Calculated properties

crystal  case  method  remark  result
adsorbate-free AlN(10-10)  ordered monolayer of the phosphonic acid C10H6F17O3P (R-PO(OH)2 → RPO3H* + H*, R = 1H,1H,2H,2H-perfluorodecyl, H* on a surface anion), 1-molecule cell, 3.24 molecules/nm²  BEEF-vdW on rev-vdW-DF2 geometries  this kind of calculation missed its lab check; such changes were mostly too negative; protons moved, so the layer isn't quite the equation's product  work function shift relative to the uncoated surface, from the vacuum potential step in the absence of band bending 2.86 eV
bare monoclinic ZrO2(-111)  ordered monolayer of the amine C10H6F17N (R-NH2 → RNH2*, R = 1H,1H,2H,2H-perfluorodecyl), 3.38 molecules per nm², 3 per cell  BEEF-vdW on rev-vdW-DF2 geometries  this kind of calculation missed its lab check; such changes were mostly too negative  work function shift relative to the uncoated surface, from the vacuum potential step in the absence of band bending -1.00 eV
bare NiAl(110)  ordered monolayer of the carboxylic acid C8H8O2 (R-COOH → RCOO* + ½ H2, R = benzyl), 3.46 molecules per nm², 2 per cell  rev-vdW-DF2  this kind of calculation missed its lab check; such changes were mostly too negative  work function shift relative to the uncoated surface -1.42 eV
bare Ir(111)  ordered monolayer of the alcohol C8H18O (R-OH → RO* + ½ H2, R = octyl), 3.93 molecules per nm², 1 per cell  optB88-vdW on rev-vdW-DF2 geometries  this kind of calculation missed its lab check; such changes were mostly too negative; noisy by about 0.05 eV  work function shift relative to the uncoated surface -1.17 eV
adsorbate-free Ti(0001) surface  ordered monolayer of the amine C6H7N (R-NH2 → RNH2*, R = phenyl), 1-molecule cell, 3.37 molecules/nm²  rev-vdW-DF2  this kind of calculation missed its lab check; r2SCAN+rVV10's magnetism here may be an artefact; such changes were mostly too negative; a ring has leant over, and binds through its carbons; without spin, though the layer may be magnetic  work function shift relative to the uncoated surface -1.99 eV
adsorbate-free RuAl(110)  ordered monolayer of the alcohol C10H5F17O (R-OH → RO* + ½ H2, R = 1H,1H,2H,2H-perfluorodecyl), 2-molecule cell, 2.28 molecules/nm²  optB88-vdW on rev-vdW-DF2 geometries  this kind of calculation missed its lab check; r2SCAN+rVV10's magnetism here may be an artefact; such changes were mostly too negative; noisy by about 0.05 eV  work function shift relative to the uncoated surface -0.79 eV
adsorbate-free Al(111) surface  ordered monolayer of the phosphonic acid C10H6F17O3P (R-PO(OH)2 → RPO3* + H2, R = 1H,1H,2H,2H-perfluorodecyl), 1-molecule cell, 3.63 molecules/nm²  r2SCAN+rVV10 on rev-vdW-DF2 geometries  this kind of calculation missed its lab check; such changes were mostly too negative; a thicker slab binds a little more weakly  work function shift relative to the uncoated surface 0.86 eV
adsorbate-free GaN(10-10)  ordered monolayer of the thiol C7H8S (R-SH → RS* + H*, R = benzyl, H* on a surface anion), 2-molecule cell, 2.43 molecules/nm²  r2SCAN+rVV10 on rev-vdW-DF2 geometries  this kind of calculation missed its lab check; such changes were mostly too negative  work function shift relative to the uncoated surface, from the vacuum potential step in the absence of band bending -0.29 eV